Simulation summary

crystal, system, theory, shortest Rh_ads–Rh_surf distance [Å], shortest adsorbate-to-substrate C–Rh bond distance [Å], shortest adsorbate-to-substrate O–Rh bond distance [Å], longest Rh–C bond in the adsorbed species [Å], longest C–C bond in the adsorbed species [Å], Rh–O bond distance in the adsorbate [Å]
Rh(C2H4)2(acac) adsorbed on Rh(111) precovered with 1.3 acac per nm², "1.57 nm² cell, acac: acetylacetonate", rev-vdW-DF2, 3.02, 2.16, 2.10, 2.13, 1.51, 2.09